Calculated properties

formula	space group	functional	result
Yb₂ScNbO₆	Fm-3m, cubic	r2SCAN shifted to the HSE06 gap	n(0) 2.46; ion-clamped dielectric constant 6.06; n(589 nm) 3.00; direct absorption onset at α = 1 μm⁻¹ 1.93 eV; theoretical excess of the optical onset over the energy gap 0.00 eV; direct absorption onset at α = 10 μm⁻¹ 1.96 eV
La₂NiGa₁₂	P4/nbm, tetragonal	r2SCAN	density of states at the Fermi level 0.24 per eV per atom